Cs2NaNbOF5 [I4mm], neutral Na interstitial, 30-atom cell | r2SCAN+SOC (remark: doubtful: the average over energy may be far from the value at the Fermi level itself, and can even change the other way) | mean density of states in a window of roughly ±0.4 eV centred on EF 0.268 states/eV per atom
C7Ta5V2 [R-3m, rhombohedral], phosphorus atom occupying a carbon lattice site (site 4 of 4), 4.76% P substitution | DFT-r2SCAN | mean density of states in a window of roughly ±0.4 eV centred on EF 0.368 states/eV per atom
Al9Cu2Ni2Pt2 [P-3m1, trigonal], tin atom occupying an aluminum lattice site (next to 6 Ni), on 1 of 27 sublattice sites | DFT-PBEsol | mean density of states in a window of roughly ±0.4 eV centred on EF 0.215 states/eV per atom
Bi2Pd3S2 [I2_13, cubic], neutral bismuth self-interstitial, periodic cell with 28 atoms | r2SCAN+SOC | mean density of states in a window of roughly ±0.4 eV centred on EF 0.371 states/eV per atom
C5Si2Ti2W [R3m, rhombohedral], boron atom occupying a carbon lattice site (site 3 of 5), on 1 of 20 sublattice sites | HSE12s | mean density of states in a window of roughly ±0.4 eV centred on EF 0.132 states/eV per atom
Al2Mo2TaW3 [Pmm2, orthorhombic] | DFT-PBEsol | mean density of states in a window of roughly ±0.4 eV centred on EF 0.363 states/eV per atom | isotropic shear modulus μ (Hill approximation) 136.3 GPa | VRH Young's modulus 345.0 GPa | ω_max(Γ) of the simulation cell 354.1 cm⁻¹ | mixing energy relative to W3Mo3Al2 and W3Ta3Al2 in the Pmm2 structure -19.78 meV atom⁻¹ | VRH Poisson's ratio 0.266
C2TaTi [P2/m, monoclinic], tungsten atom occupying a titanium lattice site (site 2 of 2), on 1 of 6 sublattice sites | DFT-PBEsol | mean density of states in a window of roughly ±0.4 eV centred on EF 0.319 states/eV per atom
AlHf4Ni11Pt16 [Cm, monoclinic] | r2SCAN+rVV10 | mean density of states in a window of roughly ±0.4 eV centred on EF 0.699 states/eV per atom | spin polarization near the Fermi level -40.29 % | highest spin moment of any atom 0.986 μ_B
MoNbS8Sn2 [Pmm2, orthorhombic], antimony atom occupying a tin lattice site (site 2 of 2), on 1 of 4 sublattice sites | BEEF-vdW | mean density of states in a window of roughly ±0.4 eV centred on EF 0.401 states/eV per atom
2H-tantalum disulfide [P6_3/mmc, hexagonal], arsenic atom occupying a tantalum lattice site, on 1 of 8 sublattice sites | rVV10 (remark: doubtful: the cells may differ in a second way, such as a distortion that only some of them made, so their differences needn't come from the stated change) | mean density of states in a window of roughly ±0.4 eV centred on EF 0.521 states/eV per atom
Ba3Ga2Ge2 [Immm], Pb substituting for Ga, 1 in 10 | DFT-HSE06 | mean density of states in a window of roughly ±0.4 eV centred on EF 0.306 states/eV per atom
InMg2Ni3 [P6_3/mmc, hexagonal] | DFT-r2SCAN | mean density of states in a window of roughly ±0.4 eV centred on EF 0.651 states/eV per atom
As6Ca3HfSc2 [C2/m, monoclinic], neutral scandium vacancy, periodic cell with 36 atoms | DFT-r2SCAN | mean density of states in a window of roughly ±0.4 eV centred on EF 0.154 states/eV per atom
B2Co3Zr [R-3m, rhombohedral], yttrium atom occupying a zirconium lattice site (site 1 of 2), on 1 of 6 sublattice sites | OFR2 | mean density of states in a window of roughly ±0.4 eV centred on EF 0.585 states/eV per atom
Zr5Ge3 [P63/mcm], Sb substituting for Ge, 1 in 12 | r2SCAN+D3(BJ)-ATM+SOC | mean density of states in a window of roughly ±0.4 eV centred on EF 0.520 states/eV per atom
Li8Rh4AlGa3 [P-43m], Hg substituting for Ga, 1 in 6 | MS-PBEl | mean density of states in a window of roughly ±0.4 eV centred on EF 0.321 states/eV per atom
In3La9N2 [P-3m1, trigonal], tin atom occupying an indium lattice site (site 2 of 2), on 1 of 6 sublattice sites | DFT-HSE06 | mean density of states in a window of roughly ±0.4 eV centred on EF 0.613 states/eV per atom
SrNi12B6 [R-3m], Au substituting for Ni (3-fold site), 8.33% Au | r2SCAN+SOC | mean density of states in a window of roughly ±0.4 eV centred on EF 0.469 states/eV per atom
MoTa3 [P-1, triclinic] | HISS | mean density of states in a window of roughly ±0.4 eV centred on EF 0.804 states/eV per atom
CSbTi2 [R-3m, rhombohedral], boron atom occupying a carbon lattice site, on 1 of 7 sublattice sites | DFT-PBEsol | mean density of states in a window of roughly ±0.4 eV centred on EF 0.796 states/eV per atom
AgGe4Ir3La2 [C222, orthorhombic], manganese atom occupying an iridium lattice site (4-fold site), on 1 of 9 sublattice sites | DFT-PBEsol | mean density of states in a window of roughly ±0.4 eV centred on EF 0.605 states/eV per atom | spin polarization near the Fermi level -3.59 % | total magnetic moment per cell 3.494 μ_B | highest spin moment of any atom 3.546 μ_B
GePtSiTi2 [Pmc2_1, orthorhombic] | r2SCAN+SOC | mean density of states in a window of roughly ±0.4 eV centred on EF 0.603 states/eV per atom | mixing energy relative to Ti2PtSi2 and Ti2PtGe2 in the P4/mbm structure -0.864 meV atom⁻¹
Au13Cu2 [P-1, triclinic], zinc atom occupying a gold lattice site (site 6 of 7), on 1 of 26 sublattice sites | HISS | mean density of states in a window of roughly ±0.4 eV centred on EF 0.208 states/eV per atom
Ge2Nb5Sn [Fmmm, orthorhombic], neutral niobium antisite on the tin site, periodic cell with 32 atoms | DFT-HSE06 | mean density of states in a window of roughly ±0.4 eV centred on EF 0.376 states/eV per atom
Y2In3 [Fdd2], Ga substituting for In (11-fold site), 1 in 18 | DFT-PBEsol | mean density of states in a window of roughly ±0.4 eV centred on EF 0.710 states/eV per atom
Co4Cr5Ge4Mn3 [P-43m, cubic] | DFT-PBEsol (remark: doubtful) | mean density of states in a window of roughly ±0.4 eV centred on EF 0.577 states/eV per atom | spin polarization near the Fermi level 59.26 % | highest spin moment of any atom 2.691 μ_B | mixing energy relative to Cr2CoGe and Mn2CoGe in the F-43m structure -38.53 meV atom⁻¹
AlAuTi [I4mm, tetragonal] | AM05 | mean density of states in a window of roughly ±0.4 eV centred on EF 0.646 states/eV per atom
Mo2NbTaW4 [P-4m2, tetragonal], neutral boron interstitial, periodic cell with 32 atoms | DFT-HSE06 | mean density of states in a window of roughly ±0.4 eV centred on EF 0.356 states/eV per atom
NaCl-type hafnium carbide, silver atom occupying a hafnium lattice site, on 1 of 16 sublattice sites | TM | mean density of states in a window of roughly ±0.4 eV centred on EF 0.204 states/eV per atom
La2P2PdPt [P-6m2, hexagonal] | DFT-r2SCAN | mean density of states in a window of roughly ±0.4 eV centred on EF 0.332 states/eV per atom
GeNi2Sr [P6_3/mmc, hexagonal], neutral strontium vacancy, periodic cell with 32 atoms | DFT-HSE06 | mean density of states in a window of roughly ±0.4 eV centred on EF 0.424 states/eV per atom
Ni2Ta3 [I4/mmm, tetragonal] | DFT-HSE06 | mean density of states in a window of roughly ±0.4 eV centred on EF 0.566 states/eV per atom